Calculated properties

Q: What does r2SCAN meta-GGA give for a Ga atom (bonded to 4 O; 3.67 Å from the defect) at an O vacancy (charge +2; the missing O was bonded to 3 Ga; nearest metals Ga at 1.9 Å, Ga at 1.9 Å, Ga at 2.0 Å, Ga at 3.5 Å and Ga at 3.6 Å) in amorphous indium gallium oxide with an atomic In:Ga ratio of 1:5 (remark: not checked against measurements; a learned potential made the glass; without the cell's charged background, about 0.2 eV higher per unit of positive charge; with the core hole its sign may differ)?
A: The Ga 1s binding energy shift without final-state effects, relative to the Ga average in the defect-free film is -0.25 eV and the defect-induced initial-state shift in the Ga 1s binding energy of the same atom is -0.27 eV.